| Compound | Symmetry | Method | Remark | Energy of formation [eV per atom] |
|---|---|---|---|---|
| orthorhombic Cu3In2Bi intermetallic | Amm2, No. 38 | WC | doubtful: it includes the strain energy of another functional's geometry | 0.17 |
| cubic Ba2TiSnO6 (barium titanium tin oxide) | Fm-3m, No. 225 | PBEsol | - | -2.75 |
| orthorhombic Cu2CdZrTe4 (copper cadmium zirconium telluride) | Aem2, No. 39 | LDA | doubtful: it includes the strain energy of another functional's geometry | -0.19 |
| AgYS2O8 | C2/m | revTPSS | doubtful: it includes the strain energy of another functional's geometry | -1.70 |
| rhombohedral Ru3Co2Ag5 intermetallic | R-3m, No. 166 | r2SCAN | doubtful: it includes the strain energy of another functional's geometry | 0.75 |
| Sc3Pd2Sn4 | P-6 | PBEsol | - | -0.70 |
| YAg2Al2 | I4/mmm | PBEsol+SOC | - | -0.33 |
| orthorhombic YSc2Pb4 intermetallic | Immm, No. 71 | PET-OMat-S (machine-learned potential) | doubtful: it relaxed to a cell whose proportions differ from the given one's by over 8% | -0.23 |
| tetragonal Sr2CuNi3P4 (strontium copper nickel phosphide) | P-4m2, No. 115 | AM05 | doubtful: it includes the strain energy of another functional's geometry | -0.76 |
| tetragonal TaRhPtZn intermetallic | I-4m2, No. 119 | r2SCAN | - | -0.66 |
| cubic Ni2AuSn intermetallic | F-43m, No. 216 | PBEsol | - | 0.01 |
| hexagonal SrNiPdSi (strontium nickel palladium silicide) | P-6m2, No. 187 | RPA@r2SCAN | - | -0.55 |
| rhombohedral As3SbSTe5 | R3m, No. 160 | rev-vdW-DF2 | - | -0.04 |
| hexagonal RaIrPdSe6 (radium iridium palladium selenide) | P-6m2, No. 187 | rMS-RPBEl | doubtful: the cell's symmetry or starting geometry may have kept it from a lower structure | -0.35 |
| In4AlN3As2 | Cm | r2SCAN | - | -0.23 |
| CsTaF6 | R-3 | LDA | doubtful: it includes the strain energy of another functional's geometry | -3.49 |
| triclinic Y3CuO6 (yttrium copper oxide) | P-1, No. 2 | r2SCAN | - | -3.08 |
| monoclinic Y4PSe2Te | P2/m, No. 10 | TPSS | - | -1.78 |
| Ga4AlN2As3 | R3m | PBEsol | - | -0.21 |
| cubic Al2Ga2PAs3 | F-43m, No. 216 | r2SCAN | - | -0.56 |
| trigonal InMgTiCl6 (indium magnesium titanium chloride) | P312, No. 149 | SevenNet-l3i5 (machine-learned potential) | - | -1.55 |
| GaBPAs | R3m | PBEsol | - | 0.02 |
| SnTaPt2Se8 | P2/m | PBEsol | doubtful: it includes the strain energy of another functional's geometry | -0.40 |
| tetragonal MgPbSe2 (magnesium lead selenide) | I-42d, No. 122 | LDA | doubtful: it includes the strain energy of another functional's geometry | -0.69 |
| cubic ordered PdSi1.5Ge0.5 | Pn-3m, No. 224 | PBEsol | - | -0.26 |
| tetragonal InMnOSe | P4/nmm, No. 129 | BEEF-vdW | - | -0.67 |
| Sr2PtHg | R3m | PBEsol | - | -0.52 |
| Ta3Nb2W3 | Immm | HSE06 | - | -0.07 |
| Sn4WSe10 | R3m | BEEF-vdW | doubtful: it includes the strain energy of another functional's geometry | -0.08 |
| tetragonal MgIn2Se4 (magnesium indium selenide) | P-42m, No. 111 | PBEsol+D3(BJ) | - | -0.67 |
| monoclinic AgZnSbSe2 | P21/m, No. 11 | WC | doubtful: it includes the strain energy of another functional's geometry | 0.04 |
| monoclinic CrPt5 intermetallic | Pm, No. 6 | BEEF-vdW | doubtful: it includes the strain energy of another functional's geometry | -0.06 |